PET-OMAD-S (machine-learned potential) gives BeLa$_{3}$PS$_{4}$ (space group P-43m) (+1% biaxial strain parallel to (001)) an energy relative to the unstrained cell of 1.441 meV/atom and a mean in-plane stress, positive in tension of 0.934 GPa.
GGA-PBE predicts that In2GaAlP2As2 (space group Pm) (+1.2% biaxial strain in the (010) plane) has an energy relative to the unstrained cell of 2.792 meV/atom and a mean in-plane stress, positive in tension of 1.519 GPa.
PET-OMat-S (machine-learned potential) predicts that ordered Sc$_{0.5}$Al$_{0.25}$Ga$_{0.25}$N (space group P3m1) (-1.2% uniaxial deformation along [1-100]) has an energy relative to the unstrained cell of 1.004 meV/atom and a uniaxial stress, positive in tension of -2.079 GPa.
vdW-DF gives HfSSe (space group P3m1) (+1% biaxial strain parallel to (0001)) an energy relative to the unstrained cell of 2.158 meV/atom and a mean in-plane stress, positive in tension of 1.322 GPa.
GFN1-xTB (tight binding) gives wurtzite AlP (space group P63mc) (+2% uniaxial strain along [11-20]) an energy relative to the unstrained cell of 2.586 meV/atom and a uniaxial stress, positive in tension of 1.877 GPa.
LAK predicts that ZnTe (space group F-43m) (-0.5% biaxial strain parallel to (001)) has an energy relative to the unstrained cell of 0.115 meV/atom and a mean in-plane stress, positive in tension of -0.275 GPa.
GGA-PBE predicts that elpasolite Cs$_{2}$LiYCl$_{6}$ (space group Fm-3m) (-0.8% uniaxial deformation along [001]) has an energy relative to the unstrained cell of 0.113 meV/atom and a uniaxial stress, positive in tension of -0.124 GPa.
LDA predicts that Bi$_{2}$Te (space group P-3m1) (+1.5% biaxial strain parallel to (0001)) has an energy relative to the unstrained cell of 1.931 meV/atom and a mean in-plane stress, positive in tension of 0.582 GPa.
PET-OMat-S (machine-learned potential) gives ordered Ti$_{3}$Al$_{0.5}$In$_{0.5}$C (space group Pmma) (+3% biaxial strain parallel to (100)) an energy relative to the unstrained cell of 22.75 meV/atom and a mean in-plane stress, positive in tension of 7.789 GPa.
MEAM (force field) predicts that MnFeNi2 (space group Cmmm) (+2.4% biaxial strain in the (100) plane) has an energy relative to the unstrained cell of 12.35 meV/atom and a mean in-plane stress, positive in tension of 6.902 GPa.
GGA-PBEsol predicts that PbSb2O6-type CaSb$_{2}$O$_{6}$ (space group P-31m) (+1.5% uniaxial deformation along [1-100]) has an energy relative to the unstrained cell of 1.621 meV/atom and a uniaxial stress, positive in tension of 2.701 GPa.
LDA gives fresnoite (Ba$_{2}$TiSi$_{2}$O$_{8}$) (-1.5% biaxial strain parallel to (100)) an energy relative to the unstrained cell of 3.008 meV/atom and a mean in-plane stress, positive in tension of -2.190 GPa.
PBE+D3(BJ) gives CaGa$_{2}$As$_{2}$ (space group R-3m) (+2% uniaxial deformation along [11-20]) an energy relative to the unstrained cell of 2.766 meV/atom and a uniaxial stress, positive in tension of 1.916 GPa.
PBEsol+D3(BJ) gives 2H-CuAlO$_{2}$ (space group P6$_{3}$/mmc) (+2.4% (0001) biaxial strain, out-of-plane dimension fixed) an energy relative to the unstrained cell of 12.96 meV/atom and a mean in-plane stress, positive in tension of 8.459 GPa.
PET-OMat-S (machine-learned potential) gives HfZrWC (space group P-6m2) (-1% uniaxial deformation along [0001]) an energy relative to the unstrained cell of 1.194 meV/atom and a uniaxial stress, positive in tension of -2.335 GPa.
PET-OMat-S (machine-learned potential) predicts that FeCo$_{2}$NiB$_{4}$ (space group Amm2) (+1.2% uniaxial deformation along [001]) has an energy relative to the unstrained cell of 1.327 meV/atom and a uniaxial stress, positive in tension of 4.356 GPa.
PET-OMat-S (machine-learned potential) gives Hf$_{4}$CN (space group I-4m2) (-2.25% biaxial strain parallel to (001)) an energy relative to the unstrained cell of 22.06 meV/atom and a mean in-plane stress, positive in tension of -10.17 GPa.
MACE-MPA-0 (machine-learned potential) predicts that ordered Hf$_{0.75}$Zr$_{0.25}$O$_{2}$ (space group Amm2) (-1% uniaxial deformation along [001]) has an energy relative to the unstrained cell of 0.961 meV/atom and a uniaxial stress, positive in tension of -2.759 GPa.
GGA-PBEsol predicts that Sr$_{4}$MoFe$_{3}$O$_{12}$ (space group P4/mmm) (-1.5% uniaxial deformation along [100]) (remark: doubtful) has an energy relative to the unstrained cell of 1.117 meV/atom.
PET-OMat-S (machine-learned potential) gives Si2GeSn (space group P3m1) (-4.5% biaxial strain in the (0001) plane, other dimensions held) an energy relative to the unstrained cell of 39.90 meV/atom and a mean in-plane stress, positive in tension of -6.486 GPa.
EAM (force field) predicts that AgPd (space group P3m1) (+1.2% biaxial strain parallel to (11-20)) has an energy relative to the unstrained cell of 2.460 meV/atom and a mean in-plane stress, positive in tension of 2.064 GPa.
r²SCAN predicts that Y$_{3}$In$_{2}$Al$_{2}$GaN$_{8}$ (space group Cm) (-1.2% uniaxial deformation along [100]) has an energy relative to the unstrained cell of 1.226 meV/atom and a uniaxial stress, positive in tension of -2.590 GPa.
PET-OMAD-S (machine-learned potential) gives TiSnS4 (space group Imma) (-4.5% biaxial strain in the (001) plane) an energy relative to the unstrained cell of 24.52 meV/atom and a mean in-plane stress, positive in tension of -4.567 GPa.
MACE-MPA-0 (machine-learned potential) gives Mn$_{3}$GaN (space group Pm-3m) (under +5.4% shear between [110] and [001]) an energy relative to the unstrained cell of 8.029 meV/atom and a shear stress of 4.297 GPa.
PET-OMAD-S (machine-learned potential) predicts that C54 TiSi$_{2}$ (-1.2% uniaxial deformation along [100]) has an energy relative to the unstrained cell of 1.857 meV/atom and a uniaxial stress, positive in tension of -3.639 GPa.
MACE-MPA-0 (machine-learned potential) predicts that ordered Hf$_{0.25}$Zr$_{0.25}$Ti$_{0.5}$O$_{2}$ (space group Imm2) (-0.8% biaxial strain parallel to (001)) has an energy relative to the unstrained cell of 1.509 meV/atom and a mean in-plane stress, positive in tension of -2.592 GPa.
PET-OMat-S (machine-learned potential) predicts that Ge7Si5 (space group Cm) (-2.4% biaxial strain in the (001) plane) has an energy relative to the unstrained cell of 12.08 meV/atom and a mean in-plane stress, positive in tension of -3.719 GPa.
rev-vdW-DF2 gives HfSnSe$_{2}$Te$_{2}$ (space group Pm) (+2.4% (100) biaxial strain, out-of-plane dimension fixed) an energy relative to the unstrained cell of 9.429 meV/atom and a mean in-plane stress, positive in tension of 2.052 GPa.
PBE+D3(BJ) predicts that BiSbSTe2 (space group Cm) (-1.6% biaxial strain in the (100) plane) has an energy relative to the unstrained cell of 3.642 meV/atom and a mean in-plane stress, positive in tension of -1.239 GPa.
PET-OMat-S (machine-learned potential) predicts that PtNiAl3 (space group P3m1) (-1.5% biaxial strain in the (11-20) plane, other dimensions held) has an energy relative to the unstrained cell of 7.524 meV/atom and a mean in-plane stress, positive in tension of -5.522 GPa.
GGA-PBE predicts that Hf$_{2}$RuNi (space group P4/mmm) (-1% biaxial strain parallel to (001)) (remark: doubtful) has an energy relative to the unstrained cell of 2.882 meV/atom.
PET-OMat-S (machine-learned potential) predicts that Na3BN2 (space group P21/c) (+1.6% biaxial strain in the (100) plane, other dimensions held) has an energy relative to the unstrained cell of 2.268 meV/atom and a mean in-plane stress, positive in tension of 1.521 GPa.